C14H12CuN8S2 in C2/c, No. 15; r²SCAN+rVV10; formation energy 0.05 eV per atom
sodium nickel cobalt fluoride (NaNiCo2F8) in Cmmm, No. 65; r²SCAN+U; formation energy -2.38 eV per atom
Mn2Ni2IrPtAl2 in P-4m2; r2SCAN; formation energy -0.68 eV per atom
strontium iridium copper silicide (SrIrCuSi2) in I-4m2, No. 119; r2SCAN; formation energy -0.58 eV per atom
Fe5Pd5Pt2 in C2/m; r2SCAN; formation energy -0.15 eV per atom
Cs2CrH4F10 in P21/c, No. 14; r²SCAN+U; formation energy -2.39 eV per atom
C6H4Cl2N2NiS in Pmma, No. 51; r²SCAN+rVV10; formation energy -0.17 eV per atom
LaIrAuGe2 in P4/nmm; r2SCAN; formation energy -0.80 eV per atom
UAsSe4 in P2/m, No. 10; r²SCAN+rVV10; formation energy -0.74 eV per atom
Zn6GaAl in P4/mmm; r2SCAN; formation energy 0.05 eV per atom
potassium lithium neptunium selenide (K2Li2NpSe4) in C2/m, No. 12; r²SCAN+rVV10; formation energy -1.56 eV per atom
thallium gallium thorium telluride (Tl3GaTh2Te6) in C2/m, No. 12; r²SCAN+rVV10; formation energy -0.83 eV per atom
PtAgAu intermetallic in C2/m, No. 12; r2SCAN; formation energy -0.01 eV per atom
manganese gallium selenide (MnGaSe3) in C2/m, No. 12; r²SCAN+rVV10; formation energy -0.66 eV per atom
BaMg12Au6 intermetallic in R-3m, No. 166; r2SCAN; formation energy -0.48 eV per atom
Na3ScF6 in P21/c; r2SCAN; formation energy -3.52 eV per atom
GeOSe in C2, No. 5; r²SCAN+rVV10; formation energy -0.96 eV per atom
PtPTe in Pbcn, No. 60; r²SCAN+rVV10; formation energy -0.42 eV per atom
hafnium cobalt aluminum silicide (Hf3CoAl3Si2) in P-62m, No. 189; r2SCAN; formation energy -0.63 eV per atom
C14 Laves phase DyRe2; r2SCAN; formation energy -0.26 eV per atom
CaGeTe2 in Pm; r²SCAN+rVV10; formation energy -0.95 eV per atom
HfZr2Sb2 in P4/mbm; r2SCAN; formation energy -0.68 eV per atom
Ba9Nb2(N3)N9 in P-1; r2SCAN; formation energy -0.93 eV per atom
C4H7O3N in Pc, No. 7; r²SCAN+rVV10; formation energy -0.59 eV per atom
LaAu9Bi2 intermetallic in R-3m, No. 166; r2SCAN; formation energy -0.25 eV per atom
LiBi2RuO6 in P21/c; r2SCAN; formation energy -1.39 eV per atom
calcium iron americium oxide (CaFeAmO4) in Cmc21, No. 36; r²SCAN+U; formation energy -2.69 eV per atom
Bi4TaO8Cl in P4/mmm, No. 123; r2SCAN; formation energy -1.76 eV per atom
Zr3Pd2CuZn3 intermetallic in P-62m, No. 189; r2SCAN; formation energy -0.50 eV per atom
barium iridium nitride (Ba2IrN2) in I4/mmm, No. 139; r2SCAN; formation energy -0.65 eV per atom
cesium cerium thorium sulfide (Cs3Ce2ThS6) in C2/m, No. 12; r²SCAN+rVV10; formation energy -2.07 eV per atom
cesium barium zinc bromide (CsBaZnBr5) in C2/c, No. 15; r²SCAN+rVV10; formation energy -1.79 eV per atom